Calculated properties

According to harmonic transition-state theory on rev-vdW-DF2, the reaction Ir(CH2CHCH2)(CH2CHCH)* → Ir(CH2CHCH2)* + CH2CHCH* on Ir(211) (remark: this method missed its lab check on barriers) has a log10 of the rate constant of the forward reaction in s⁻¹ at 200 °C of 8.0, a log10 of the rate constant of the forward reaction in s⁻¹ at 300 °C of 8.9, a log10 of the rate constant of the forward reaction in s⁻¹ at 400 °C of 9.5 and a base-10 logarithm of the per-site reverse rate constant in s⁻¹ at 300 °C and unit coverages of 5.6.
According to harmonic transition-state theory on RPBE//rev-vdW-DF2, CHNH2(a) → CNH2(a) + H(a) on the Rh(111) facet has a log10 of the rate constant of the forward reaction in s⁻¹ at 200 °C of 11.4, a log10 of the rate constant of the forward reaction in s⁻¹ at 300 °C of 11.9, a log10 of the rate constant of the forward reaction in s⁻¹ at 400 °C of 12.2 and a base-10 logarithm of the per-site reverse rate constant in s⁻¹ at 300 °C and unit coverages of 4.4.